Simulation summary

Crystal	Theory	Lattice thermal conductivity at 300 K, averaged over x, y and z [W/(m K)]	Mean phonon thermal conductivity κ_ph at 300 K, excluding phonon-isotope scattering [W/(m K)]	measured
cubic boron arsenide	GGA-PBEsol	1216	1397	thermal conductivity 11.4 W/(cm K) (zincblende)